Calculated properties

Task: estimate the r2SCAN result for BaGeMg3N4 (Cm, #8).
Answer: stiffness matrix element C46 -6.9 GPa

Task: estimate the r2SCAN+rVV10 result for C18H17NO (P-1, #2).
Answer: stiffness matrix element C45 -1.1 GPa, stiffness matrix element C46 0.5 GPa and stiffness matrix element C56 -0.1 GPa